half-Heusler HfRhAs (F-43m), Y substituting for Hf, 1 in 8 by r²SCAN -> substitution energy 0.2 eV
In₃Fe₂Sr (Cmcm), Ru_Fe center, 1 of 8 replaced by WC (remark: not the ground state; doubtful: it includes the strain energy of another functional's geometry) -> substitution energy -0.5 eV
Al₃Mn (I4/mmm), Pb_Al center (site 1 of 2), 1 of 27 replaced by r²SCAN -> substitution energy 2.6 eV
Ni₂Nb₂GeSi (P4mm), Ta_Nb center (next to 4 Ge, 4 Nb, 4 Ni and 1 Si), 1 of 8 replaced by vdW-DF-cx (remark: doubtful: it includes the strain energy of another functional's geometry) -> substitution energy 0.2 eV
Pt2Te3 (C2/m), Mg substituting for Pt (next to 3 Pt and 3 Te), 1 in 12 by r2SCAN+rVV10 -> substitution energy 0.4 eV
InCa₃Na₃P₄ (P6₃mc), Sr_Na center, 1 of 12 replaced by HSE (remark: doubtful: it includes the strain energy of another functional's geometry) -> substitution energy 0.1 eV
AlB2As3 (I-4m2), Pb substituting for Al, 1 in 9 by GGA-PBEsol -> substitution energy 2.8 eV
D019 AlTi₃, Ge_Ti center, 1 of 18 replaced by r²SCAN (remark: doubtful: it includes the strain energy of another functional's geometry) -> substitution energy -0.4 eV
IrTa (Pmma), Sb_Ta center (site 1 of 2), 1 of 12 replaced by HSE (remark: doubtful: it includes the strain energy of another functional's geometry) -> substitution energy 1.6 eV
Mo₂NbSe₂Te₄ (P3m1), I_Te center (site 3 of 4), 1 of 16 replaced by rVV10 -> substitution energy 0.1 eV
Zn₃Zr₄Hf (P4/mmm), Ta_Zr center (next to 4 Hf, 4 Zn and 4 Zr), 1 of 16 replaced by r²SCAN (remark: doubtful: the cell may not be fully relaxed) -> substitution energy 0.7 eV
ScGe2 (C2/c), Si substituting for Ge (site 2 of 3), 1 in 32 by r2SCAN+SOC (remark: doubtful: it includes the strain energy of another functional's geometry) -> substitution energy 0.2 eV